DFT results

Calculations on trigonal TiMoTe4 (P-3m1, No. 164) with revTPSS yield an average DOS within approximately ±0.4 eV of the Fermi level of 0.402 states/eV per atom. With PBEsol, we obtain for PbGe3 (P3m1) (on the lattice of SnGe3) an average DOS within approximately ±0.4 eV of the Fermi level of 0.191 states/eV per atom. Calculations on monoclinic HfNbTi2O8 (Cm, No. 8) (biaxially strained by +1.5% in the (001) plane, cell otherwise fixed) with PBEsol (remark: doubtful) yield an average DOS within approximately ±0.4 eV of the Fermi level of 0.359 states/eV per atom. With PBEsol, we obtain for Fe2CoCu (Pmmm) an average DOS within approximately ±0.4 eV of the Fermi level of 1.045 states/eV per atom, a spin polarization around the Fermi energy of -25.17 % and a max. atomic spin moment m_s of 2.414 μB. With LDA, we obtain for trigonal VSn4S9Se (P3m1, No. 156) an average DOS within approximately ±0.4 eV of the Fermi level of 0.204 states/eV per atom, a spin polarization around the Fermi energy of 66.60 % and a max. atomic spin moment m_s of 1.096 μB. Calculations on orthorhombic NbW3Se8 (Imm2, No. 44) (pressurized to 6 GPa) with PBE (remark: doubtful) yield an average DOS within approximately ±0.4 eV of the Fermi level of 0.259 states/eV per atom. With r2SCAN, we obtain for hexagonal MgCo6Si6 (P6/mmm, No. 191) (cell parameters taken from MgCo6Ge6) an average DOS within approximately ±0.4 eV of the Fermi level of 0.460 states/eV per atom. Calculations on orthorhombic Mo2C (dimolybdenum carbide) (Pbcn, No. 60) ((001)-plane biaxial strain: +1%) with PBE yield an average DOS within approximately ±0.4 eV of the Fermi level of 0.568 states/eV per atom. Calculations on NbSi5C6 (P3m1) with PBEsol yield an average DOS within approximately ±0.4 eV of the Fermi level of 0.198 states/eV per atom. With r2SCAN, we obtain for hexagonal Hf6VSiC4 (P-6m2, No. 187) (cell parameters taken from Ti6VSiC4) (remark: doubtful) an average DOS within approximately ±0.4 eV of the Fermi level of 0.445 states/eV per atom and a max. atomic spin moment m_s of 0.002 μB. Calculations on trigonal InAu2As2P (P3m1, No. 156) with TPSS yield an average DOS within approximately ±0.4 eV of the Fermi level of 0.601 states/eV per atom. Calculations on trigonal Al2B2N3As (P3m1, No. 156) with TPSS yield an average DOS within approximately ±0.4 eV of the Fermi level of 0.098 states/eV per atom. Calculations on NbV4Si3 (I4/mcm) with rev-vdW-DF2 yield an average DOS within approximately ±0.4 eV of the Fermi level of 0.767 states/eV per atom. With PBEsol, we obtain for monoclinic Ti2CoPtSi2 (P2_1/m, No. 11) (+1.2% uniaxial strain parallel to [100]) an average DOS within approximately ±0.4 eV of the Fermi level of 0.652 states/eV per atom, a strain energy E_s of 1.265 meV atom⁻¹ and an axial stress under uniaxial loading (tensile positive) of 2.733 GPa. With r2SCAN, we obtain for tetragonal RbYCr2O6 (P4/mmm, No. 123) (FM ordering) an average DOS within approximately ±0.4 eV of the Fermi level of 0.438 states/eV per atom, a spin polarization around the Fermi energy of 99.18 % and a max. atomic spin moment m_s of 2.175 μB. With PBEsol, we obtain for monoclinic PtPdNi2Si4 (Pm, No. 6) ((100)-plane biaxial strain: +2.4%) an average DOS within approximately ±0.4 eV of the Fermi level of 0.307 states/eV per atom, a strain energy E_s of 13.91 meV atom⁻¹ and an average in-plane stress (tensile positive) of 6.425 GPa. Calculations on VTa2C3 (P-3m1) with rev-vdW-DF2 yield an average DOS within approximately ±0.4 eV of the Fermi level of 0.396 states/eV per atom. With PBE, we obtain for trigonal PtPb2 (P31m, No. 157) an average DOS within approximately ±0.4 eV of the Fermi level of 0.540 states/eV per atom. With AM05, we obtain for monoclinic Nb3W3Co6Cu (Cm, No. 8) an average DOS within approximately ±0.4 eV of the Fermi level of 1.148 states/eV per atom. Calculations on monoclinic Hf5Zr2N7 (C2/m, No. 12) (pressurized to 3 GPa) with LDA yield an average DOS within approximately ±0.4 eV of the Fermi level of 0.304 states/eV per atom. With r2SCAN, we obtain for hexagonal Hf3Al3C5 (P6_3/mmc, No. 194) ((0001)-plane biaxial strain: -1%) an average DOS within approximately ±0.4 eV of the Fermi level of 0.075 states/eV per atom, a strain energy E_s of 4.021 meV atom⁻¹ and an average in-plane stress (tensile positive) of -5.533 GPa. With PBE, we obtain for orthorhombic HfTi2Ta3N6 (Pmm2, No. 25) (-1.5% uniaxial strain parallel to [001]) an average DOS within approximately ±0.4 eV of the Fermi level of 0.417 states/eV per atom, a strain energy E_s of 2.399 meV atom⁻¹ and an axial stress under uniaxial loading (tensile positive) of -4.729 GPa. With SCAN, we obtain for trigonal GeSiCSn (P3m1, No. 156) an average DOS within approximately ±0.4 eV of the Fermi level of 0.310 states/eV per atom. With PBE, we obtain for orthorhombic AuAg9In2 (Cmmm, No. 65) (pressurized to 3 GPa) an average DOS within approximately ±0.4 eV of the Fermi level of 0.292 states/eV per atom. Calculations on trigonal Zr2Nb4C3N3 (P3m1, No. 156) (cell parameters taken from Ta2Nb4C3N3) with r2SCAN yield an average DOS within approximately ±0.4 eV of the Fermi level of 0.277 states/eV per atom. Calculations on monoclinic TaMo3S5Se3 (Pm, No. 6) with r2SCAN yield an average DOS within approximately ±0.4 eV of the Fermi level of 0.215 states/eV per atom. With AM05, we obtain for orthorhombic Sr3LaTaAl3O12 (Amm2, No. 38) an average DOS within approximately ±0.4 eV of the Fermi level of 0.252 states/eV per atom. Calculations on cubic NaDyPd6O8 (Pm-3, No. 200) with PBEsol yield an average DOS within approximately ±0.4 eV of the Fermi level of 0.467 states/eV per atom, a spin polarization around the Fermi energy of -59.52 % and a max. atomic spin moment m_s of 4.777 μB. Calculations on monoclinic TiTa2IrCo8 (Cm, No. 8) (biaxially strained by +2% in the (001) plane, cell otherwise fixed) with PBE yield an average DOS within approximately ±0.4 eV of the Fermi level of 1.211 states/eV per atom, a strain energy E_s of 16.93 meV atom⁻¹ and an average in-plane stress (tensile positive) of 10.74 GPa. With vdW-DF-C09, we obtain for tetragonal La2Ba2CuO6 (I4/mmm, No. 139) (remark: doubtful) an average DOS within approximately ±0.4 eV of the Fermi level of 0.102 states/eV per atom. Calculations on LiZr4N4Cl4 (R-3m) (-0.75% biaxial strain in the (0001) plane) with PBE+D3(BJ) (remark: doubtful) yield an average DOS within approximately ±0.4 eV of the Fermi level of 0.158 states/eV per atom. Calculations on hexagonal pentatantalum trisilicide with RPBE yield an average DOS within approximately ±0.4 eV of the Fermi level of 0.620 states/eV per atom.